Simulation summary

Q: What does r2SCAN give for BaPb7Zr4Ti4O24(001) [Fmm2, #42] (remark: may be polar)?
A: The specific surface energy is 0.92 J/m².